compound  symmetry  case  theory  computed Eg [eV]
rhombohedral Li₈HfO₆  #148  +1% biaxial strain parallel to (0001)  GLLB-SC  8.76
tetragonal ordered HgTe₀.₅S₀.₅  #115  -  HSE06  0.00